Simulation summary

When CMn2 (space group Pnnm) is calculated with HISS (remark: doubtful), the computed energy band gap is 0.00 eV.

When ScPdAg (space group P63/mmc) is calculated with HSE06 hybrid DFT, the computed energy band gap is 0.00 eV.